## NdCuO₂ in I4₁/amd, at the lattice parameters of NaNdO₂
hybrid DFT (HSE06) results
magnetic moment: 0.8 μB per atom

## SnSi₅C₆ in P3m1
PET-OMat-S (machine-learned potential) results
C44: 138.5 GPa